HISS run on Zr₂Nb₂VN₅ in P3m1 finished: density of states within about 0.2 eV of the Fermi level = 0.286 states/eV per atom
hybrid DFT (HSE06) run on WPt₃In₂ in P4/mmm, keeping the WNi₃In₂ lattice finished: calculated band gap = 0.0 eV
hybrid DFT (HSE06) run on In2GaN2As in P3m1, +1.5% shear strain between [1-100] and [11-20] finished: calculated band gap = 0.0 eV
DFT (PBEsol) run on LaPdMnGe2 in I-4m2 finished: density of states within about 0.2 eV of the Fermi level = 0.510 states/eV per atom, spin polarisation near the Fermi level = -1.41 %, largest spin moment on one atom = 3.363 μB
DFT (r2SCAN) run on Cs₂LiScCl₆ in Fm3̄m, at 1 gigapascals finished: lattice constant a = 10.15 Å, density = 3.364 g/cm³, mean distance to the nearest neighbour = 2.719 Å, mean distance from the Sc site to its 6 nearest neighbours = 2.489 Å
DFT (PBEsol) run on ScHfMo₄ in F4̄3m, at 10 gigapascals finished: density of states within about 0.2 eV of the Fermi level = 0.698 states/eV per atom
PET-OMAD-S (machine-learned potential) run on In₂Ga₂AsSb₃ in Pmm2 (remark: without LO-TO splitting) finished: highest zone-center phonon frequency = 218 cm-1
r2SCAN+SOC run on Cu₃VS₃Se in R3m finished: volume = 20 Å³/atom
DFT (LDA) run on MgPtP in P6̄m2 finished: density of states within about 0.2 eV of the Fermi level = 0.321 states/eV per atom, mean Fermi velocity = 8.808 10⁵ m/s
r2SCAN-L run on Mn3Si4 in I4/mmm finished: density of states within about 0.2 eV of the Fermi level = 0.685 states/eV per atom
hybrid DFT (HSE06) run on GeSiC₃ in R3̄m finished: calculated band gap = 0.8 eV
hybrid DFT (HSE06) run on MgBi₂HfO₆ in R3 (remark: without LO-TO splitting) finished: highest zone-center phonon frequency = 702 cm-1
DFT (PBEsol) run on LaPtSbO₆ in P312 finished: bulk modulus = 147 GPa
DFT (PBEsol) run on SrPtO₃ in Cmcm (remark: without LO-TO splitting) finished: highest zone-center phonon frequency = 622 cm-1
optB86b-vdW run on HfRuCoAl in F-43m finished: volume = 14 Å³/atom
DFT (PBEsol) run on Hf₂Rh in P3̄m1 (remark: without LO-TO splitting) finished: highest zone-center phonon frequency = 165 cm-1